Computed values

When CCaRh3 [Pm-3m] is calculated with DFT-r2SCAN, the V/N is 14.1 Å3/atom. We ran DFT-r2SCAN on the NiO5Ti2 (110) surface [Cmcm] and found that its γ_surf is 0.78 J/m^2. When O7Si2Ti2 [C2/m] is calculated with DFT-r2SCAN, the maximum local moment m_max is 0.69 Bohr magnetons, the saturation magnetic polarisation J_s is 0.00 T and the energy advantage of parallel spin alignment over the best alternative arrangement is -3 meV per magnetic atom. When CuGa3As2Te2 [P-4m2] is calculated with DFT-r2SCAN, the high-frequency dielectric constant ε_∞ (r2SCAN) is 12.24. We ran r2SCAN, intrinsic part, bands filled at 300 K on CuRh2Y3 [P-3m1] and found that its SHC for spin along the spin-current direction (r2SCAN) is 43 ħ/e S/cm and its r2SCAN SHC is 213 ħ/e S/cm. We ran DFT-r2SCAN on CsPd2Sb [Pmmn] and found that its V/N is 29.6 Å3/atom. We ran DFT-r2SCAN on Al2In4Sr3 [Cm] and found that its computed electronic band gap is 0.00 eV. When the BCu2InSe4 (102) surface [I-42m] is calculated with DFT-r2SCAN, the γ_surf is 0.33 J/m^2. When FeO6SrTe [C2] is calculated with DFT-r2SCAN, the V/N is 13.7 Å3/atom. We ran AMSET without the carriers' screening of phonons (r2SCAN's bands fitted to HSE06's, with spin-orbit coupling) on Ga2Se2Te [I4_1md] and found that its POP share of the total electron scattering rate at 600 K (pure crystal) is 97 %, its AMSET n-type PF_best/PF_worst at 600 K and the optimal doping for the best axis is 1.0, its maximum n-type power factor along the best axis at 600 K (AMSET) is 18.4 μW/(cm K²), its σ (AMSET, n_e = 10¹⁹ cm⁻³, T = 600 K) is 46 S/cm and its μ_e (n = 10¹⁹ cm⁻³, 600 K, AMSET) is 29 cm²/(V s). We ran r2SCAN, at 300 K with vibrations on LaMnNbO6Sr [Pc] and found that its equilibrium volume at 300 K (r2SCAN + phonons) is 13.30 Å3/atom. When Cu3MgV4O14 [P1] is calculated with r2SCAN+U+rVV10 (remark: without scattering by spins), the lattice thermal conductivity along the a axis at 300 K from the Boltzmann transport equation with r2SCAN+U is 1.11 W/m-K, the b-axis lattice thermal conductivity κ_l at T = 300 K from Boltzmann transport theory at the r²SCAN+U level is 1.17 W/m-K, the κ_ph ∥ c (300 K, BTE, r2SCAN with Hubbard U) is 1.41 W/m-K, the r2SCAN+U BTE mean phonon thermal conductivity at 300 K neglecting phonon-isotope scattering is 1.17 W/m-K and the largest eigenvalue of κ_lat (r2SCAN+U, phonon BTE, T = 300 K) is 1.43 W/m-K. When the (131) surface of Ta3NbB [Cmcm] is calculated with r2SCAN+rVV10, the γ_surf is 3.21 J/m^2. We ran DFT-r2SCAN on GeRuV2 [Ama2] and found that its V/N is 13.3 Å3/atom. When NiVTe2 [P-3m1] is calculated with DFT-r2SCAN, the density is 7.14 g/cm3, the E_hull (compound itself excluded from the hull) is 117 meV/atom, the cohesive energy of the solid is 3.77 eV per atom and the D(E_F) is 0.26 per eV per atom. When FeV3 [Pm-3n] (wavelength: 633, thickness: 10) is calculated with PBEsol, for the best-conducting or the mean polarisation (remark: above a zero of ε1 at 0.69 eV that is too damped to count), the first plasmon energy E_p (best-conducting or mean polarisation) is 11.11 eV. When AgGaTe3Zn [Cm] is calculated with r2SCAN+rVV10, the heat of formation is -0.36 eV per atom. We ran DFT-HSE06 on Ge3P4 [P-43m] (temperature: 300) and found that its HSE06 κ_ph(300 K) along the crystallographic c axis from the Peierls–Boltzmann equation is 24.74 W/m-K. When Nb2Pd3Se8 [Pbam] is calculated with r2SCAN+rVV10, the incompressibility is 35 GPa. When PbSc2Te4 [C2/m] is calculated with Boltzmann equation in r2SCAN+rVV10, the wave-like tunneling fraction of the lattice thermal conductivity at 300 K from the Boltzmann transport equation with r2SCAN is 7.42 %, the lattice thermal conductivity anisotropy ratio κ_max/κ_min at 300 K (BTE, r2SCAN) is 1.67, the smallest eigenvalue of the κ_L tensor at 300 K (r2SCAN-BTE) is 1.00 W/m-K, the r2SCAN BTE mode-averaged phonon linewidth normalized by frequency at 300 K is 2.88 % and the isotropic average of the lattice thermal conductivity tensor at 300 K (Boltzmann transport, r2SCAN meta-GGA) is 1.29 W/m-K. We ran r2SCAN, for the best-conducting or the mean polarisation on Si4Ta3Tm2 [P2_1/c] (remark: above a zero of ε1 at 0.66 eV that is too damped to count) and found that its first plasmon energy E_p (best-conducting or mean polarisation) is 18.63 eV. We ran DFT-r2SCAN on the AlCuNi (001) surface [P4mm] (spin-unpolarized) and found that its γ_surf is 1.73 J/m^2. When La4OZn2 [I4/mmm] is calculated with DFT-r2SCAN, the λ⟨ω²⟩ (r2SCAN, with any SOC correction) is 50 meV² and the ω_log (r2SCAN, with any SOC correction) is 10.8 meV. We ran r2SCAN+rVV10 on Ag2Sr3 [R-3] and found that its shear modulus of elasticity is 11 GPa and its Young's modulus E is 28 GPa. When CCrLi2O7P [P2_1] is calculated with r2SCAN+U, the maximum longitudinal piezoelectric coefficient d_33 is 2.2 pC/N, the maximum longitudinal piezoelectric stress coefficient is 0.11 C/m², the largest thin-film transverse piezoelectric coefficient e31,f is 0.21 C/m², the piezoelectric d coefficient for hydrostatic loading is 0.2 pC/N, the lowest principal piezoelectric d coefficient (E ∥ polar axis) is -0.7 pC/N and the maximum shear piezoelectric coefficient is 5.3 pC/N. When F6NiOs [R-3] is calculated with DFT-HSE06, the computed min. direct gap is 2.25 eV. We ran DFT-r2SCAN on Ba4Ga3Si [Pmm2] and found that its net magnetic moment μ is 0.00 Bohr magnetons per atom. When ordered CdSe0.5S0.5 [R3m] is calculated with G₀W₀@r2SCAN (with r2SCAN's spin-orbit coupling added), the computed lowest direct energy gap at the G0W0 level including spin–orbit interaction is 1.79 eV and the computed energy of the minimum direct gap above E_g in G₀W₀ with SO coupling is 0.00 eV. We ran r2SCAN+rVV10 on 4H-ZnS [P63mc] and found that its largest longitudinal-mode acousto-optic figure of merit is 1.60 10⁻¹⁵ s³/kg, its largest Brillouin scattering figure of merit n⁷p²/ρv is 69.2 10⁻⁹ m² s/kg, its pressure dependence of the mean index of refraction d⟨n⟩/dP is 0.81 10⁻³ per GPa and its largest stress-optical coefficient is 13.8 per TPa. When C3Hf2Ti2 [C2/m] is calculated with r2SCAN+rVV10, the shear modulus of elasticity is 153 GPa and the Young's modulus E is 365 GPa. We ran DFT-r2SCAN on ordered Mg0.2Hg0.8Te [I-4m2] and found that its V/N is 35.1 Å3/atom. When Zr2C [R-3m] is calculated with phonons alone in r2SCAN, at 300 K, the electronic mean free path ℓ at T = 300 K from r²SCAN, with any spin–orbit coupling correction included is 6.4 nm and the ρ_ph(300 K) from r2SCAN with any SOC correction is 25.39 μΩ-cm.